DFT results

TaNb5C3Se6 in Cm was studied in HSE06+D3(BJ), where its formation energy equals -0.94 eV/atom.
A Hf dopant on an Y site in 3R-YCuO2 (1/7 substitution) was studied in HSE06 (remark: doubtful: it includes the strain energy of another functional's geometry), where its ΔE_sub equals 2.13 eV.